A Si_i center in 4H-SiC (4H polytype, charge +1, spin 1/2, about C1 symmetry, nucleus: C with 5 Si at 1.86 to 2.04 Å, 2.0 Å from the atom with the most spin) was studied in PBEsol on HSE06 geometries (remark: this charge is never the stable one; probably depends on the cell's size; sensitive to the k-mesh), where its spin density integrated over the atom's Voronoi cell equals 0.026 electrons.
a P-3m1 hexagonal La2O3 (0001) film, free-standing, 6 cation layers (indexed on a 3.9 × 3.9 × 6.1 Å cell, 2×2 supercell, clean, 1 Y substituting for La per 53 Å² cell in the outermost cation layer) was studied in one-shot HSE06 on r²SCAN+rVV10 orbitals and geometries (remark: not checked against measurements; the k-mesh can miss a band edge), where its E_vac − E_VBM at the surface closest to the dopants equals 6.29 eV, its ionisation energy of the far face equals 6.42 eV, its EA (surface nearest the dopants) equals 1.04 eV, its electron affinity (E_vac − E_C), far face equals 1.16 eV and its theoretical band-gap energy (counting any surface states) equals 5.25 eV.
Within DFT-HSE06, Bi_Si-C_Si in Si (charge 0, spin 1/2, about C3v symmetry, nucleus: Si with 4 Si at 2.35 to 2.36 Å, 3.45 Å from the atom with the most spin, mean of 3 alike) is found to have a spin density integrated over the atom's Voronoi cell of 0.013 electrons, a local s-channel spin population (PAW-sphere projection) of 0.001 electrons, an integrated p spin density inside the atomic PAW sphere of 0.002 electrons and a d-projected spin magnetization within the atom's PAW sphere of 0.001 electrons.
the gas-phase dissociative ionization e⁻ + ScCp2(SH) → ScCp2 + SH⁺ + 2 e⁻ was studied in ωB97M-V//ωB97X-D3(BJ) (remark: not checked against measurements), where its 0 K thermochemical threshold energy equals 14.17 eV.
A surface O atom (bonded to 3 Hf, and to Si of the adsorbate; 2.5 Å below the adsorbate-free surface's top heavy atom) beside intact adsorbed SiH2 on amorphous HfO2 with a surface OH density of 6.7 nm⁻² (areal coverage of 0.84 per square nanometer) was studied in HSE06 ΔSCF on r²SCAN+rVV10 geometries (remark: its lab check passed, but had no case like this; one small patch, and a learned potential made the glass; at best metastable, as a reacted form is lower; a bond of the surface opens), where its O 1s binding energy (referenced to the vacuum level of the adsorbate-free surface, calibrated to one measured line) equals 535.14 eV and its O 1s relative binding energy (substrate line set to zero) equals 0.79 eV.
Within LDA on r²SCAN+rVV10 geometries, substitutional Si_Hf defect at the (010) 180° domain wall of Pca2_1 Hf0.5Zr0.5O2 (wall preserving the tetragonal pattern and polar-layer registry, alternating cation layers stacked along c, defect of charge 0 at (0, 0, 0) in the nonpolar parent cell, one per 53 Å² of wall, oxygen shifting only within its metal tetrahedron as the wall advances) (remark: not checked against measurements; the defect partly reverses its neighbours; may be far too low, as this method favours a form midway through the step) is found to have an easier-direction activation barrier for a domain-wall step across the defect of 0.104 eV and a barrier to the wall stepping through the defect in the less favourable direction of 0.426 eV.
Mo migration along the Ti-terminated Rh(111)/TiN(111) coincidence interface (16:13 supercell match, relative rotation 13.9°, with the strain (-0.4% and -0.4%) applied to TiN) was studied in DFT-r2SCAN (remark: this method missed its lab check; an idealized interface; metastable, as the host can rebuild around the defect), where its Q ∥ [-101] (incl. any defect formation) equals 3.57 eV, its Q ∥ [1-21] (incl. any defect formation) equals 3.57 eV, its activation energy difference relative to bulk diffusion, along the easiest direction equals -0.36 eV and its difference between grain-boundary and bulk activation energies plus segregation energy (lowest-barrier direction) equals -0.14 eV.
Within r²SCAN molecular dynamics, a primary knock-on sulfur atom in MoS2 (2H form, one trajectory with 15.7 eV transferred to an atom bound to 3 molybdenum atoms, supercell of 150 atoms at 0 K on the r2SCAN+rVV10 lattice, initial momentum approx. 3° off [10-10] and 65° off the direction toward a bonded neighbour, its line passing 1.4 Å from the Mo site 3.7 Å further on) is found to have an excess potential energy over the defect-free crystal at t = 442.45 fs of 9.48 eV.
gaseous SbOBr3 (name: tribromooxoantimony) was studied in G0W0@ωB97X-D3(BJ)//ωB97X-D3(BJ), where its IE of occupied level 1, numbered from the top with degenerate levels merged equals 10.7 eV.
The 19 O atoms (those within 4 Å of the defect) at an O vacancy with one H 3.0 Å away (charge -1; as H on metal; the missing O was bonded to 3 Ga; the metals nearest to the vacant site are Ga at 1.5 Å, Ga at 1.8 Å, Ga at 2.3 Å, Ga at 3.2 Å and Ga at 3.5 Å) in amorphous Ga2O3 was studied in DFT-r2SCAN (remark: not checked against measurements; a learned potential made the glass; metals trap two of the electrons; without the cell's charged background, about 0.2 eV higher per unit of positive charge), where its average initial-state O 1s core-level binding energy shift relative to the same atoms in the defect-free structure equals -0.01 eV.
A Zn atom (bonded to 4 O; 3.86 Å from the defect) at an O vacancy (charge +2; the missing O was bonded to 1 In, 1 Ga and 2 Zn; nearest metals Zn at 2.1 Å, Zn at 2.3 Å, Ga at 2.3 Å, In at 2.6 Å and Ga at 2.9 Å) in amorphous oxide with a metal composition of In:Ga:Zn = 1:1:4 was studied in LAK on r²SCAN geometries (remark: such values missed their lab check; a learned potential made the glass), where its ⁶⁷Zn quadrupolar coupling constant C_Q equals 13.4 MHz.
Within r²SCAN+rVV10, the band of the symmetric C-H stretch of CH3 bonded to Al (one mode per cell) at the reacting site after the step AlMe3 → AlMe2* + Me* on clean Ru(0001) (lateral cell size 1.0 nm²) (remark: not checked against measurements; the product may have lower forms) is found to have a per-cell infrared absorption intensity for light polarized normal to the surface of 6.2 km/mol.
Within DFT-r2SCAN, interstitial O near the interface of amorphous Al2O3 on amorphous InGa3Zn2O8 (6.9 Å into the amorphous InGa3Zn2O8 from interface 2, bonded to 2 O at charge +2, bonded to 1 Ga + 2 In at charge -2) (remark: one site in one model; includes a wider rearrangement of the stack; the defect moves or rebonds away from this site; not converged with the cell's size; its depth differs with its charge; the same calculation in HSE06 missed its lab check) is found to have a disproportionation energy U_eff for 2 D^q → D^(q+1) + D^(q−1), q = 0 of -0.01 eV and a disproportionation energy U_eff for 2 D^q → D^(q+1) + D^(q−1), q = -1 of -0.09 eV.
a near-interfacial H_i defect in the a-HfO2/single-layer MoS2 heterostructure (0.5 Å inside a-HfO2 from interface 2, coordinated by 1 O (q = +1) or 1 S (q = -1)) was studied in TASK (remark: one site in one model; shallow levels aren't counted), where its energetically favored charge state across the whole bandgap of monolayer (ML) MoS2 equals 1 e.
the transition state for P diffusion into the Si-terminated tetragonal MoSi2(112) surface (1.2 P atoms per nm², between the lowest-energy surface and subsurface (depth ≤ 2.15 Å) sites) was studied in rev-vdW-DF2 (remark: the saddle leads to a state with a displaced host atom), where its maximum displacement of the host atoms equals 1.40 Å and its lattice distortion energy of the host equals 5.08 eV.
Sc on Al's site next to interstitial N in wurtzite AlN (P63mc) (charge 0, spin 1/2, about Cs symmetry, nucleus: Sc with 6 N at 2.03 to 2.78 Å, part of the defect, 2.08 Å from the atom with the most spin) was studied in DFT-HSE06 (remark: transition-metal guests' couplings missed their lab check), where its Fermi contact hyperfine coupling of ⁴⁵Sc equals -12.9 MHz and its axial ⁴⁵Sc HFC parameter b (A_∥ = A_iso + 2b) equals 0.92 MHz.
the elementary step Si2Cl6* → 2 SiCl3* on a NiSi(111) slab exposing both Ni and Si and precovered with 1.7 CH2CHCH2/nm² (simulation cell of 1.16 nm² in the surface plane) was studied in harmonic transition-state theory on RPBE//rev-vdW-DF2 (remark: the layer rearranges into a higher form than its reference, and a lower one may exist; DFT didn't follow the whole path; may be too fast, as any rise to the separated fragments isn't counted), where its log₁₀ of the reaction probability per gas-surface collision at 300 °C, without blocking by the layer equals -28.1.
Within PBEsol ΔSCF on r²SCAN+rVV10 geometries, a C atom (bonded to O and 2 C) of intact adsorbed hexafluoroacetylacetone (enol) on adsorbate-free hexagonal La2O3(0001) (areal coverage of 0.83 per square nanometer) (remark: not checked against measurements; a little less sure, as it converged slowly) is found to have a XPS chemical shift of C 1s referenced to C bound to O and 2 C in gaseous Hhfac, with bond lengths to heavy atoms of 1.31, 1.36 and 1.52 Å of -2.74 eV.
Within DFT-PBEsol, an atomic F adsorbate on the (111)-oriented surface of Al (Fm-3m) (F adsorbed at the close-packed B step (triangular microfacet) of unreconstructed stepped (332) with 13.1 Å wide terraces, coordinated to 1 edge Al, one adsorbate every 8.5 Å along the step) (remark: not checked against measurements) is found to have an energy relative to the most stable terrace site of -0.38 eV.
the ligand-exchange pathway from SiBr4 + SiH2I2 to SiBr3I + SiH2BrI in the gas phase was studied in transition-state theory with Eckart tunneling on ωB97M-V//ωB97X-D3(BJ) (remark: not checked against measurements), where its log10 of the per-collision reaction probability at 100 °C in the high-pressure limit equals -30.4, its log10 of the per-collision reaction probability at 200 °C in the high-pressure limit equals -25.2, its log10 of the per-collision reaction probability at 300 °C in the high-pressure limit equals -21.8 and its log10 of the per-collision reaction probability at 400 °C in the high-pressure limit equals -19.4.
Mn in place of Ru at the RuAl(110) / 3C-SiC(111) (Si-terminated) coincidence interface (substitutional on Ru (3.2 Å from the interface plane, one solute per 1.64 nm²), 13:20 commensurate cells, misorientation 16.1°, SiC strains 0.8% and -1.3%) was studied in DFT-r2SCAN (remark: not checked against measurements; an idealized interface, with no sites tried inside the SiC), where its solute segregation energy, referenced to a substitutional site in bulk RuAl (negative values favour segregation) equals 0.04 eV.
A surface Pd atom (bonded to H and 9 Pd; level with the adsorbate-free surface's top heavy atom; one of 2 alike) beside reacted SiH(NMe2)3 (split into C6H18N3Si (on Pd) and H (on Pd)) on bare Pd(111) (coverage 0.95 per nm²) was studied in r²SCAN ΔSCF on r²SCAN+rVV10 geometries (remark: its lab check passed, but had no case like this; other products may be lower), where its Pd 3d5/2 BE (vs. E_F, one-point calibration to experiment) equals 335.13 eV, its Pd 3d5/2 relative binding energy (substrate line set to zero) equals 0.05 eV, its initial-state contribution to the substrate-referenced palladium 3d5/2 binding-energy shift equals -0.28 eV and its screening component of the substrate-referenced palladium 3d5/2 binding-energy shift equals 0.33 eV.
Within DFT-PBEsol, the band of the C-C stretch of CH bonded to two C and Hf (the higher in wavenumber of 2 such; 4 modes per cell) at the reacting site after the step O-H* + HfCp2Me2 → O-Hf(C5H5)2Me* + CH4 on Q³ α-cristobalite SiO2(101) surface (4.9 SiOH nm⁻²) (lateral cell size 1.6 nm²) (remark: not checked against measurements; the product may have lower forms; rough, from few k-points) is found to have a total in-plane IR intensity per cell (both components added) of 3.0 km/mol.
Within RPBE, Ti at a Si site of the [001] Σ5 (310) symmetric tilt grain boundary in C1 (CaF2-type) CoSi2 (one impurity atom per 0.89 nm²) (remark: not checked against measurements; the solute relaxes over 1 Å off that site) is found to have a solute binding energy at the most stable site relative to a substitutional site in bulk CoSi2, negative if bound of -1.10 eV.